## scandium monobismuthide (ScBi) [Pm-3m, cubic]
DFT-PBEsol results
ΔE_f: -0.5 eV/atom

## GaRh6Mo [P4/mmm, tetragonal], uniaxial [100] strain of -1.2%
DFT-r2SCAN results
cell parameter along the c axis: 3.824 Å
crystallographic density D_x: 11.78 g/cm³
mean distance to the closest neighbouring atom: 2.657 Å
shortest bond length from Rh to its first coordination sphere: 2.644 Å
distance from rhodium to the furthest atom in its first coordination sphere: 2.738 Å
⟨ε_⊥⟩: 0.303 %

## BiIn3Ag2 [Fmm2, orthorhombic]
PET-OMat-S (machine-learned potential) results
mean atomic volume: 25 A^3/atom

## Au3Ag5 [P4/mmm, tetragonal]
EAM (force field) results
modulus of rigidity (Hill average): 29.97 GPa
isotropic Young's modulus in the Voigt–Reuss–Hill (VRH) scheme: 82.81 GPa
second-order elastic constant C11: 169.4 GPa
second-order elastic constant C12: 76.56 GPa
second-order elastic constant C13: 105.4 GPa
second-order elastic constant C33: 134.7 GPa

## FeMn2Ge3 [Cmmm, orthorhombic]
DFT-PBEsol results
lowest ω_opt(Γ) (< 0 if imaginary): 138.8 cm⁻¹

## NiNbSi [P4/nmm, tetragonal]
vdW-DF-cx results
remark: doubtful: it includes the strain energy of another functional's geometry
energy difference ΔE with respect to the Pnma phase: 40.51 meV atom⁻¹

## ordered Sn0.25Ge0.75 [P-4m2, tetragonal]
DFT (LDA) results
remark: without LO-TO splitting
ω_max(Γ): 263 cm⁻¹

## Ti2TaCu6 [P6/mmm], at 1.5 GPa
DFT-r2SCAN results
lattice parameter a: 7.302 Å
cell parameter along the c axis: 2.553 Å
crystallographic density D_x: 9.269 g/cm³
mean distance to the closest neighbouring atom: 2.459 Å
shortest bond length from Cu to its first coordination sphere: 2.412 Å
distance from copper to the furthest atom in its first coordination sphere: 2.758 Å